DFT results

Compound, Symmetry, System, Functional, Remark, Result
Ga7AlP4As4, R3m, -, SevenNet-l3i5 (machine-learned potential), -, GH 34.38 GPa; isotropic Young's modulus in the Voigt–Reuss–Hill (VRH) scheme 87.76 GPa; elastic stiffness c11 119.3 GPa; elastic stiffness c12 44.72 GPa; elastic stiffness c13 34.30 GPa; elastic stiffness c33 123.7 GPa
Ni3PdPt4Pb4, Cm, -, SevenNet-l3i5 (machine-learned potential), -, GH 29.14 GPa; isotropic Young's modulus in the Voigt–Reuss–Hill (VRH) scheme 81.07 GPa; Voigt-Reuss-Hill Poisson ratio ν_VRH 0.391; vL (polycrystal) 3.378 km/s; transverse wave speed cT in a polycrystalline solid 1.430 km/s; ΘD (elastic) 182.4 K
Pt4AgPdSi2, Cm, -, PET-OMAD-S (machine-learned potential), -, GH 46.94 GPa; isotropic Young's modulus in the Voigt–Reuss–Hill (VRH) scheme 129.7 GPa; Voigt-Reuss-Hill Poisson ratio ν_VRH 0.381; vL (polycrystal) 4.068 km/s; transverse wave speed cT in a polycrystalline solid 1.782 km/s; ΘD (elastic) 244.2 K
ordered Mg0.25Hg0.75Te, P-43m, -, MACE-MPA-0 (machine-learned potential), -, GH 14.02 GPa; isotropic Young's modulus in the Voigt–Reuss–Hill (VRH) scheme 37.28 GPa; elastic stiffness c11 47.64 GPa; elastic stiffness c12 30.76 GPa; elastic stiffness c44 19.70 GPa; Voigt-Reuss-Hill Poisson ratio ν_VRH 0.329
AgScSe2, P3m1, -, PET-OMAD-S+D3(BJ) (machine-learned potential), -, GH 12.43 GPa; isotropic Young's modulus in the Voigt–Reuss–Hill (VRH) scheme 35.25 GPa; elastic stiffness c11 92.05 GPa; elastic stiffness c12 50.78 GPa; elastic stiffness c13 62.91 GPa; elastic stiffness c33 115.8 GPa
WFe2Ni, P4/mmm, -, PET-OMat-S (machine-learned potential), -, GH 120.6 GPa; isotropic Young's modulus in the Voigt–Reuss–Hill (VRH) scheme 300.1 GPa; elastic stiffness c11 304.8 GPa; elastic stiffness c12 149.4 GPa; elastic stiffness c13 150.3 GPa; elastic stiffness c33 255.6 GPa
ZrScTi2Ni8Zn4, I4/mmm, -, PET-OMat-S (machine-learned potential), -, GH 37.92 GPa; isotropic Young's modulus in the Voigt–Reuss–Hill (VRH) scheme 104.6 GPa; elastic stiffness c11 162.3 GPa; elastic stiffness c12 134.2 GPa; elastic stiffness c13 135.1 GPa; elastic stiffness c33 162.3 GPa
Na2TiN2, P-3m1, using the Cu2TiN2 cell parameters, DFT-r2SCAN, doubtful: the result may have an error that comes from the set-up or the analysis, GH 54.10 GPa; isotropic Young's modulus in the Voigt–Reuss–Hill (VRH) scheme 139.0 GPa; elastic stiffness c11 400.8 GPa; elastic stiffness c12 169.5 GPa; elastic stiffness c13 104.0 GPa; elastic stiffness c33 54.40 GPa
KNaZn3O4, Cm, -, MACE-MPA-0 (machine-learned potential), -, GH 28.73 GPa; isotropic Young's modulus in the Voigt–Reuss–Hill (VRH) scheme 76.15 GPa; Voigt-Reuss-Hill Poisson ratio ν_VRH 0.325; vL (polycrystal) 5.141 km/s; transverse wave speed cT in a polycrystalline solid 2.615 km/s; ΘD (elastic) 360.7 K
MnFe3Se4, P-42m, -, SevenNet-0 (machine-learned potential), -, GH 25.52 GPa; isotropic Young's modulus in the Voigt–Reuss–Hill (VRH) scheme 62.77 GPa; Voigt-Reuss-Hill Poisson ratio ν_VRH 0.230; vL (polycrystal) 3.515 km/s; transverse wave speed cT in a polycrystalline solid 2.081 km/s; ΘD (elastic) 257.4 K
SrAg2S2, I4/mmm, -, DFT-PBEsol, -, GH 19.19 GPa; isotropic Young's modulus in the Voigt–Reuss–Hill (VRH) scheme 52.69 GPa; elastic stiffness c11 116.1 GPa; elastic stiffness c12 49.12 GPa; elastic stiffness c13 44.30 GPa
Nb2WTa5, Imm2, -, MACE-MPA-0 (machine-learned potential), -, GH 42.33 GPa; isotropic Young's modulus in the Voigt–Reuss–Hill (VRH) scheme 119.1 GPa; Voigt-Reuss-Hill Poisson ratio ν_VRH 0.406; vL (polycrystal) 4.272 km/s; transverse wave speed cT in a polycrystalline solid 1.696 km/s; ΘD (elastic) 218.4 K